Simulation summary

formula	space group	method	absorptive part ε<sub>2</sub> of the interband dielectric function averaged from 800 to 2500 nm
ordered SrHf<sub>0.5</sub>Zr<sub>0.5</sub>As<sub>2</sub>	P2/m, #10	r²SCAN	10
Pd<sub>3</sub>B	Imm2, #44	r²SCAN	37
CuAu6Al2	Fmmm	r²SCAN	29
PtAu<sub>2</sub>Zn<sub>3</sub>	C2/c, #15	r²SCAN	23
La<sub>3</sub>Rh<sub>2</sub>Zn	P4/mmm, #123	r²SCAN	40
IrPd2Pt3	C2/m	r²SCAN	83
ScRu<sub>4</sub>Sn<sub>3</sub>	I4/mmm, #139	r²SCAN	9.7
Pa9O2N14	P-3	r²SCAN	1.7
Ca2AgSn3	Cm	r²SCAN	34
Y2Au3InAl4	P-4m2	r²SCAN	27
Ca<sub>2</sub>Cu<sub>9</sub>Zn<sub>3</sub>	C222, #21	r²SCAN	47
TbAgSn	P6<sub>3</sub>mc, #186	r²SCAN	12